{"compound": "monoclinic hafnium oxide", "system": "Ca(Hf)-N(O) pair, charge 0, at a 3-fold site of O, C1 symmetry, local vibrational mode: the only one, mainly a stretch of O-N", "method": "DFT (r2SCAN)", "modal KE fraction (O neighbour, 1.38 Å from defect N)": 0.50, "kinetic energy distribution (KED) fraction for the N atom in the defect": 0.49}
{"compound": "baddeleyite (zirconia)", "system": "N(O)-H(i) pair, charge +2, at a 3-fold site of O, C1 symmetry, local vibrational mode: the 2nd highest of 3, a bend or wag of H across its bond to N", "method": "DFT (r2SCAN)", "kinetic energy distribution (KED) fraction for the H atom in the defect": 0.92, "kinetic energy distribution (KED) fraction for the N atom in the defect": 0.04, "modal KE fraction (O neighbour, 1.48 Å from defect N)": 0.04}